First-principles data

When triclinic FeAuBrCl3 in P1 is calculated with r2SCAN+U+rVV10 shifted to the HSE06 gap, the real part of the refractive index at 589 nm with the electric field 49° off the b axis is 2.08, the refractive index for 589 nm light polarised at an angle of 39° to the a-axis is 2.30 and the refractive index at 54° from [001] at a wavelength of 589 nm is 2.42.
When Pa2N3F in C2/m is calculated with r2SCAN shifted to the HSE06 gap, the refractive index for 589 nm light polarised at an angle of 8° to the a-axis is 2.94, the refractive index nb at 589 nm is 3.02 and the refractive index at 589 nm nearly normal to the ab plane is 3.02.
We ran r2SCAN+rVV10 shifted to the HSE06 gap on Fr2SeCl4 in I4/mmm and found that its n⊥c (λ = 589 nm) is 1.98 and its refractive index along the c axis at 589 nm is 1.62.
We ran r2SCAN+U shifted to the HSE06 gap on monoclinic Pb2CrUO6 in C2/m and found that its real part of the refractive index at 589 nm with the electric field 20° off the b axis is 2.53, its refractive index at 20° from [001] at a wavelength of 589 nm is 2.54 and its RI (589 nm, ⊥ bc plane) is 2.59.
We ran r2SCAN shifted to the HSE06 gap on monoclinic LiRa3IrO6 in C2/c and found that its principal refractive index at 589 nm approximately along b* is 2.26, its refractive index at 27° from [001] at a wavelength of 589 nm is 2.20 and its refractive index for 589 nm light polarised at an angle of 32° to the a-axis is 3.13.
In the lab, K2Al(SO4)F3 (phase not stated) shows a refractive index of 1.445 (at 589 nm, only one index listed). When thermessaite (K2Al(SO4)F3) is calculated with r2SCAN shifted to the HSE06 gap, the RI at 589 nm (along a) is 1.49, the refractive index nb at 589 nm is 1.48 and the refractive index along the c axis at 589 nm is 1.48.
When monoclinic Y4Ga2O9 in P21/c is calculated with r2SCAN shifted to the HSE06 gap, the refractive index for 589 nm light polarised at an angle of 23° to the a-axis is 1.86, the refractive index at 41° from [001] at a wavelength of 589 nm is 1.88 and the refractive index nb at 589 nm is 1.89.
We ran r2SCAN shifted to the HSE06 gap on trigonal MgSnTeO6 in P-31c and found that its n⊥c (λ = 589 nm) is 1.91 and its refractive index along the c axis at 589 nm is 1.83.
When orthorhombic CsNa2P in Pmmn is calculated with r2SCAN+rVV10 shifted to the HSE06 gap, the RI at 589 nm (along a) is 2.79, the refractive index nb at 589 nm is 2.80 and the refractive index along the c axis at 589 nm is 3.25.
We ran r2SCAN+U shifted to the HSE06 gap on Ba3Fe3NbSi2O14 in P321 and found that its n⊥c (λ = 589 nm) is 1.92 and its refractive index along the c axis at 589 nm is 1.98.
When C12H26Br2N2O2 in P-1 is calculated with r2SCAN+rVV10 shifted to the HSE06 gap, the refractive index at 17° from [001] at a wavelength of 589 nm is 1.64, the refractive index for 589 nm light polarised at an angle of 23° to the a-axis is 1.66 and the real part of the refractive index at 589 nm with the electric field 15° off the b axis is 1.67.
When triclinic C11H14N4O5 in P-1 is calculated with r2SCAN+rVV10 shifted to the HSE06 gap, the refractive index at 45° from [001] at a wavelength of 589 nm is 1.66, the real part of the refractive index at 589 nm with the electric field 48° off the b axis is 1.75 and the real part of the refractive index at 589 nm with the electric field 43° off the b axis is 1.93.
When Ga3AlO6 in R-3 is calculated with r2SCAN shifted to the HSE06 gap, the n⊥c (λ = 589 nm) is 1.89 and the refractive index along the c axis at 589 nm is 1.87.
When monoclinic Na3PaNb2N6 in C2/m is calculated with r2SCAN shifted to the HSE06 gap, the refractive index at 33° from [001] at a wavelength of 589 nm is 2.47, the refractive index nb at 589 nm is 3.39 and the refractive index for 589 nm light polarised at an angle of 50° to the a-axis is 3.45.
When orthorhombic K2PbBr4 in Cmmm is calculated with r2SCAN+rVV10 shifted to the HSE06 gap, the RI at 589 nm (along a) is 1.82, the refractive index nb at 589 nm is 1.85 and the refractive index along the c axis at 589 nm is 1.88.
When delta-caesium tin iodide is calculated with r2SCAN+rVV10 shifted to the HSE06 gap, the RI at 589 nm (along a) is 2.43, the refractive index nb at 589 nm is 2.52 and the refractive index along the c axis at 589 nm is 2.43.
When triclinic Cs2TiTe2Se in P-1 is calculated with r2SCAN+rVV10 shifted to the HSE06 gap, the refractive index for 589 nm light polarised at an angle of 19° to the a-axis is 2.11, the real part of the refractive index at 589 nm with the electric field 37° off the b axis is 2.64 and the refractive index at 32° from [001] at a wavelength of 589 nm is 2.75.
We ran r2SCAN+rVV10 shifted to the HSE06 gap on triclinic Rb6InP3 in P1 and found that its refractive index at 589 nm nearly normal to the ab plane is 2.62, its n(589 nm) nearly ⊥ bc is 3.17 and its real part of the refractive index at 589 nm with the electric field 6° off the b axis is 3.30.
We ran r2SCAN+rVV10 shifted to the HSE06 gap on VSe2 in P-6m2 and found that its n⊥c (λ = 589 nm) is 4.31 and its refractive index along the c axis at 589 nm is 3.71.
When orthorhombic Ag2ScAsSe4 in Imma is calculated with r2SCAN shifted to the HSE06 gap, the RI at 589 nm (along a) is 5.72, the refractive index nb at 589 nm is 5.50 and the refractive index along the c axis at 589 nm is 5.48.
We ran r2SCAN shifted to the HSE06 gap on orthorhombic K3ErSi3O8(OH)2 in Pnma and found that its RI at 589 nm (along a) is 1.60, its refractive index nb at 589 nm is 1.58 and its refractive index along the c axis at 589 nm is 1.59.
When orthorhombic BaCdV2O7 in Pnma is calculated with r2SCAN shifted to the HSE06 gap, the RI at 589 nm (along a) is 2.05, the refractive index nb at 589 nm is 2.06 and the refractive index along the c axis at 589 nm is 2.01.
We ran r2SCAN+rVV10 shifted to the HSE06 gap on rhombohedral AgGeCl3 in R3c and found that its n⊥c (λ = 589 nm) is 2.08 and its refractive index along the c axis at 589 nm is 2.02.
Measurements on AgAlS2 (chalcopyrite, I-42d) find a refractive index of 2.3. When rhombohedral silver thioaluminate (AgAlS2) in R3m is calculated with r2SCAN shifted to the HSE06 gap, the n⊥c (λ = 589 nm) is 2.61 and the refractive index along the c axis at 589 nm is 2.86.
We ran r2SCAN+rVV10 shifted to the HSE06 gap on monoclinic K3H2I3 in C2/m and found that its refractive index at 18° from [001] at a wavelength of 589 nm is 1.69, its refractive index nb at 589 nm is 1.70 and its refractive index for 589 nm light polarised at an angle of 29° to the a-axis is 1.72.
We ran r2SCAN shifted to the HSE06 gap on ZnB9N in R-3m and found that its n⊥c (λ = 589 nm) is 3.01 and its refractive index along the c axis at 589 nm is 3.27.
When hexagonal RbPbSb in P63mc is calculated with r2SCAN+rVV10 shifted to the HSE06 gap, the n⊥c (λ = 589 nm) is 4.28 and the refractive index along the c axis at 589 nm is 2.76.
We ran r2SCAN shifted to the HSE06 gap on tetragonal Cs5Au4I in P4/mmm and found that its n⊥c (λ = 589 nm) is 2.64 and its refractive index along the c axis at 589 nm is 2.60.
We ran r2SCAN+rVV10 shifted to the HSE06 gap on Cs8CmO6 in P-1 and found that its real part of the refractive index at 589 nm with the electric field 21° off the b axis is 2.04, its refractive index for 589 nm light polarised at an angle of 44° to the a-axis is 2.05 and its refractive index at 47° from [001] at a wavelength of 589 nm is 2.17.
We ran r2SCAN+rVV10 shifted to the HSE06 gap on rhombohedral tribarium diarsenide (Ba3As2) in R-3c and found that its n⊥c (λ = 589 nm) is 3.28 and its refractive index along the c axis at 589 nm is 4.05.
When monoclinic EuNiF5 in C2/c is calculated with r2SCAN+U shifted to the HSE06 gap, the refractive index at 26° from [001] at a wavelength of 589 nm is 1.48, the real part of the refractive index at 589 nm with the electric field 26° off the b axis is 1.49 and the RI (589 nm, ⊥ bc plane) is 1.75.
We ran r2SCAN+rVV10 shifted to the HSE06 gap on C28H32CdN2O4P2S4 in P-1 and found that its refractive index for 589 nm light polarised at an angle of 17° to the a-axis is 1.74, its real part of the refractive index at 589 nm with the electric field 23° off the b axis is 1.87 and its refractive index at 29° from [001] at a wavelength of 589 nm is 1.98.